revTPSS gives monoclinic ordered YSi0.25Ge0.75 (Cm, no. 8) (remark: doubtful: it includes the strain energy of another functional's geometry) an energy of mixing from YSi and YGe in the Cmcm structure of 3.766 meV/atom.